Simulation summary

Calculations on C54 TiSi2(001) under a thin melt-quenched TiN layer (layer of 45 atoms per nm², mean of 2 samples, 157 Å² surface cell, with a the shortest axis and c the longest) with r²SCAN (remark: a learned potential made the layer; the bare face reconstructs in this cell) yield an average interfacial Si-Ti bond length (added atoms to substrate) of 2.62 Å, an average interfacial Ti-N bond length (added atoms to substrate) of 2.09 Å and a d_avg of Ti–Ti bonds between added and substrate atoms of 3.01 Å.